According to r²SCAN-D4/SMD//B3LYP-D4, the aqueous cleavage of the In-P bond of In(OH)2(H2O)-PH2 (a cluster model of InP) by OH⁻ (3 further explicit waters, etchant at 1 mol/L, hydrolysis) (remark: this method missed its lab check; the change with temperature is unreliable; the metal has fewer neighbors than in many solids, so may react far more easily than its film; the metal may hold too few waters; ωB97M-V's barriers on metals are below measured ones) has a decadic logarithm of the Eyring–Polanyi rate per bond in s⁻¹ at 80 °C with etchant at 1 mol dm⁻³ of -1.9.

According to DD-r²SCAN, La_Ca in fluorite calcium difluoride (net spin 0 μB at charge +1 and 1 μB at charge 0) (remark: such values missed their lab check) has a vertical luminescence energy for conduction-band electron capture, initial defect charge +1 of 0.26 eV, a vertical photoionization energy for electron emission from charge state 0 of 3.53 eV, a vertical emission energy for radiative hole capture at charge state 0 of 9.23 eV and a vertical excitation energy from the VBM to the defect level, initial charge state +1 of 12.51 eV.

At the rev-vdW-DF2 level, Al(CH3CH(CH2)CH3)Cp adsorbed on Al-terminated D023-ZrAl3(110) (remark: some starts fell apart, so it may be short-lived) shows a shortest Al-Al bond length at the adsorbate/surface interface of 2.84 Å, a d_min(Al–Zr), adsorbate Al to surface Zr of 2.87 Å, a d_min(C–Al), adsorbate C to surface Al of 2.31 Å, a max. Al-C bond length (adsorbate) of 2.26 Å and a d_max(C-C) within the adsorbate of 1.54 Å.

At the rev-vdW-DF2 level, CH₂ on the methylcyclopentadienyl-modified Rh(111) slab (initial MeCp surface density 1.9 per nm²) (1.57 nm² cell) shows a d_min(C–Rh), adsorbate C to surface Rh of 2.02 Å, a d_min(H–Rh), adsorbate H to surface Rh of 1.80 Å and a max. C-H bond length (adsorbate) of 1.21 Å.